r2SCAN+U gives iron oxide (FeO2) (space group I-42d) a magnetization M of 0.0 μB/atom. r2SCAN+rVV10 predicts that scandium aluminum niobium telluride (ScAlNb2Te6) (space group P3m1) has a magnetization M of 0.0 μB/atom. r2SCAN meta-GGA predicts that iron beryllium aluminum silicide (Fe20Be20AlSi19) (space group P4) has a magnetization M of 0.0 μB/atom. r2SCAN meta-GGA predicts that gold ruthenium oxide (Au2RuO3) (space group P-31m) has a magnetization M of 0.0 μB/atom.